formula	space group	case	functional	result
Ga4NP3	Pmm2	P-site Te (Te_P) (site 2 of 2), 1 of 12 replaced	BEEF-vdW	calculated HOMO-LUMO gap 0.000 eV
Ga4Al2N3P3	R3	N-site As (As_N), 1 of 6 replaced	SCAN	calculated HOMO-LUMO gap 0.000 eV
indium titanate	Cmcm	neutral In vacancy (V_In), supercell size: 48 atoms	GGA-PBEsol	calculated HOMO-LUMO gap 0.000 eV
samarium orthotantalate	P2/c	-	HSE	calculated HOMO-LUMO gap 4.431 eV; maximum atom-resolved spin moment 4.894 μ_B